Simulation summary

Task: estimate the r2SCAN meta-GGA result for the (10-10) facet of intermetallic MnNi3Ga2 (P-3m1) (film 14.0 angstroms in thickness).
Answer: magnetization M 0.75 μ_B/atom

Q: What does HSE06 hybrid DFT give for a (110) film of Co4Cu (about 12 Å thick ({210} on the underlying cubic axes), with Ni for the outermost Co)?
A: The magnetization M is 1.45 μ_B/atom.

Task: estimate the HSE06+D3(BJ) result for a free-standing 2D crystal of zirconium vanadium telluride (Zr3VTe8) (R-3m) (layer count 2).
Answer: magnetization M 0.15 μ_B/atom

Q: What does HSE12 give for a (110) surface slab of intermetallic HfFeRhAl (~9 Å thick, outermost Al replaced by Tl)?
A: The magnetization M is 0.26 μ_B/atom.